DFT results

When triclinic CaTi₂O₅ in P1̄ is calculated with HSE06, the theoretical energy gap is 4.77 eV. When LiBaTaS4 in I-4 is calculated with r²SCAN, the magnetic moment is 0.00 μ_B/atom. We ran PBE on orthorhombic TlCuHfSe₃ in Cmcm and found that its magnetic moment is 0.00 μ_B/atom. When triclinic Mn₃O₂(SO₄)₂ in P1̄ is calculated with r²SCAN, the magnetic moment is 0.00 μ_B/atom. We ran r²SCAN on tetragonal Be₃Hf₂O₇ in P4̄2₁m and found that its electronic contribution to the dielectric constant from r2SCAN is 4.02. We ran r²SCAN+U on monoclinic Ni₃AsO₆ in P2/m and found that its theoretical direct band gap is 1.09 eV. When HfMn6Ga2Ge4 in P6/mmm is calculated with PBE, the atomic volume is 14.2 Å³/atom. We ran r²SCAN on monoclinic KPt₂IrS₆ in C2/m and found that its exothermicity of the O₂ uptake reaction is 4.45 eV per molecule and its first-step gravimetric O₂ capacity is 3.9 %.